Calculated properties

Task: estimate the PBEsol on r²SCAN geometries result for zirconium diffusing by the vacancy mechanism in TiSi (space group Pnma) (on the Ti site, paired with a V_Ti, axes b < c < a) (remark: not checked against measurements).
Answer: solute-vacancy binding energy (positive if they attract) 0.05 eV

Task: estimate the RPBE on r²SCAN geometries result for Bi migration by the vacancy mechanism in ScAl (space group Pm-3m) (on Al's site, paired with a vacancy of Al) (remark: not checked against measurements).
Answer: solute-vacancy binding energy (positive if they attract) 0.31 eV